First-principles data

| compound | space group | system | functional | result |
|---|---|---|---|---|
| Ba2MgIn3 | Cm | -1.5% biaxial strain in the (001) plane | SevenNet-l3i5 (machine-learned potential) | lowest optical phonon at the zone centre (negative if imaginary) 45.55 cm⁻¹ |
| bismuth oxide | R-3c | - | PBEsol | lowest optical phonon at the zone centre (negative if imaginary) 78.59 cm⁻¹ |
| ordered In0.25Ga0.75As | R3m | - | r²SCAN | lowest optical phonon at the zone centre (negative if imaginary) 42.67 cm⁻¹ |
| InAl5As3P3 | P3m1 | -1% biaxial strain in the (0001) plane | r²SCAN | lowest optical phonon at the zone centre (negative if imaginary) 40.02 cm⁻¹ |
| ZrSi3C4 | Amm2 | - | GFN1-xTB (tight binding) | lowest optical phonon at the zone centre (negative if imaginary) 115.4 cm⁻¹ |
| AuIrTi4 | P4/mmm | in the Ti4IrCu lattice | PBEsol | lowest optical phonon at the zone centre (negative if imaginary) 80.20 cm⁻¹ |
| Ag5MgSr | I-4m2 | uniaxial [001] strain of +0.75% | PET-OMAD-S (machine-learned potential) | lowest optical phonon at the zone centre (negative if imaginary) 62.77 cm⁻¹ |
| scandium aluminate | R32 | - | PBEsol | lowest optical phonon at the zone centre (negative if imaginary) 206.6 cm⁻¹; mean electronic relative permittivity 4.144; mean lattice thermal conductivity at 300 K 10.13 W/(m K); lattice thermal conductivity across the c axis at 300 K 10.54 W/(m K); lattice thermal conductivity along the c axis at 300 K 9.302 W/(m K); mean lattice thermal conductivity at 300 K with a single isotope of each element 10.13 W/(m K) |
| BaCaB2O5 | C2 | - | r²SCAN | lowest optical phonon at the zone centre (negative if imaginary) -32.36 cm⁻¹; mean electronic relative permittivity 2.887; long-wavelength refractive index (mean over directions) 1.699 |
| hexagonal ZrO | P-62m | +1.6% uniaxial strain along [1-100] | optPBE-vdW | lowest optical phonon at the zone centre (negative if imaginary) 179.4 cm⁻¹ |
| Zn4Cu6VTa | I4/mmm | external pressure of 10 GPa | MACE-MPA-0 (machine-learned potential) | lowest optical phonon at the zone centre (negative if imaginary) 87.33 cm⁻¹ |
| Zr3GeO8 | C2/m | - | PET-MAD-S 1.6 (machine-learned potential) | lowest optical phonon at the zone centre (negative if imaginary) 80.26 cm⁻¹; mean lattice thermal conductivity at 300 K 7.845 W/(m K); mean lattice thermal conductivity at 300 K with a single isotope of each element 7.922 W/(m K) |
| YScC | P2/m | +1.6% uniaxial strain along [010] | PET-OMat-S (machine-learned potential) | lowest optical phonon at the zone centre (negative if imaginary) 123.7 cm⁻¹ |
| Ca4N2ClI | R-3m | - | PET-OMat-S (machine-learned potential) | lowest optical phonon at the zone centre (negative if imaginary) 62.09 cm⁻¹; mean lattice thermal conductivity at 300 K 3.430 W/(m K); lattice thermal conductivity across the c axis at 300 K 4.471 W/(m K); lattice thermal conductivity along the c axis at 300 K 1.349 W/(m K); mean lattice thermal conductivity at 300 K with a single isotope of each element 3.463 W/(m K) |
| Ti2Hf2O | P-3m1 | in the Hf2Zr2O lattice | HSE06 | lowest optical phonon at the zone centre (negative if imaginary) 58.02 cm⁻¹ |
| ThAgLiTl2O4 | Cm | - | r²SCAN | lowest optical phonon at the zone centre (negative if imaginary) 43.38 cm⁻¹ |